Formula; Space group; Functional; Real part ε_1 of the complex permittivity for 633 nm light; Imaginary part of the relative permittivity at 633 nm
Mg₂NiCu₄Zn; P4/mmm, No. 123; r2SCAN; -16; 14
LaPd₂Zn₅; Immm, No. 71; r2SCAN; -18; 13
PbSnSe₂; P4/mmm, No. 123; r2SCAN+rVV10; 26; 24
Sr2Al7Sn; P-4m2; r2SCAN; 2.4; 33
Pd3Si; C2/m; r2SCAN; -5.5; 26
Nb5S2; C2/c; r2SCAN; 2.6; 28
Ti₂Zn₅Al; Pbam, No. 55; r2SCAN; 1.8; 16
La2Pt3InSn4; P-4m2; r2SCAN; 4.2; 18
Mg₆ZnBi; Amm2, No. 38; r2SCAN; -25; 29
Mg₃Au₅; Cmmm, No. 65; r2SCAN; -22; 15
Cu₄Zn₈In; I4/mmm, No. 139; r2SCAN; -30; 23
Ti₂V₂Zn; I4/mmm, No. 139; r2SCAN; 5.0; 22
BaCu₅Ga₂; Immm, No. 71; r2SCAN; -17; 10
Ba₂AuAl₃; Fmmm, No. 69; r2SCAN; -4.3; 5.9
Zr₄CN; I4₁md, No. 109; r2SCAN; 2.6; 14
CaNi5Zn7; Imm2; r2SCAN; -7.4; 18